formula & symmetry & system & method & E$_{form}$ [eV per atom] \\
\hline
CsC$_2$N$_3$ & #146 & non-spin-polarized & r²SCAN & -0.21 \\